Ba2PtZn (R3m) by optB86b-vdW → mass density 6.18 g/cm^3, E_compound − E_competing phases -11 meV/atom, density of states at the Fermi level 0.58 per eV per atom
(001) TaMnPd₆ surface (P4/mmm) by DFT-r2SCAN → surface formation energy 1.48 J m⁻²
Ge₃Te₄ (R3̄m) by vdW-DF3-opt2 → calculated band gap 0.00 eV
Sc2TiIr5B2 (P4/mbm) by r2SCAN, for the best-conducting or the mean polarisation (remark: above a zero of ε1 at 1.13 eV that is too damped to count) → energy ħω_pl of the lowest plasma resonance (highest-conductivity or mean polarisation) 21.55 eV
Ag₂CdSiTe₄ (I4̄2m), temperature: 300 by DFT-HSE06 → lattice thermal conductivity along the c axis at 300 K (BTE, HSE06) 1.12 W/m-K
(112̄0) HgTl₆ surface (R3̄) by DFT-r2SCAN → surface formation energy 0.31 J m⁻²
Ca₃Sn₂O₇ (Cmc2₁) by perturbation theory (r2SCAN) → high-frequency dielectric constant used as input to AMSET 3.7
TaNb2B6 (P6/mmm) by r2SCAN+rVV10 → magnetic moment 0.00 Bohr magnetons per atom
LaFeRhSi₂ (P4/nmm), element: Fe by r2SCAN, calibrated → ⁵⁷Fe Mössbauer isomer shift δ 0.19 mm/s
BaCu (P6₃/mmc) by r2SCAN+rVV10 → modulus of elasticity in shear 8 GPa, modulus of elasticity in tension 20 GPa
cubic K₂Sn₂O₃, gap: HSE06, wavelength: 589, thickness: 500 by r2SCAN+rVV10 → calculated Kane parameter Ep for the transition across the lowest direct bandgap 3.78 eV
CuMg₂InSe₄ (Cm) by DFT-r2SCAN → atomic volume 25.5 Å³/atom